Calculated properties

Formula & Symmetry & Functional & Remark & Formation energy from the elements [eV atom⁻¹] \\
\hline
WMo2ReS8 & Pmm2, #25 & MACE-MPA-0 (machine-learned potential) & doubtful: it includes the strain energy of another functional's geometry & -0.7 \\
rhombohedral ordered Sn$_{0.2}$Si$_{0.3}$Ge$_{0.5}$ & R3m, #160 & GGA-PBE & - & 0.1 \\
cubic CaSrTi$_2$O$_6$ & Fm-3m, #225 & GGA-PBE & doubtful: it includes the strain energy of another functional's geometry & -3.1 \\
orthorhombic BaSrSnTiO$_6$ & Pmmm, #47 & DFT-LDA & doubtful: it includes the strain energy of another functional's geometry & -3.0 \\
BaSr2Sn3O9 & P4/mmm & DFT-LDA & - & -2.6 \\
tetragonal PbGe$_3$Se$_3$Te & P4/mmm, #123 & MACE-MPA-0 (machine-learned potential) & - & -0.2 \\
monoclinic Pb$_3$ZrTi$_2$O$_9$ & Pm, #6 & GGA-PBE & doubtful: it includes the strain energy of another functional's geometry & -2.3 \\
trigonal Hf$_4$S$_2$Se$_3$Te$_3$ & P3m1, #156 & r2SCAN+rVV10 & doubtful: it includes the strain energy of another functional's geometry & -1.4 \\